DFT results

When BiGaAl2S6 (space group C2/c, No. 15) is calculated with r2SCAN shifted to the HSE06 gap + spin-orbit coupling, the zero-frequency electronic refractive index is 2.46, the electronic contribution to the dielectric constant is 6.04, the n(589 nm) is 2.70, the long-wavelength Δn is 0.173, the Δn at 589 nm is 0.288 and the photon energy at which the direct absorption coefficient reaches 1 μm⁻¹ is 2.38 eV.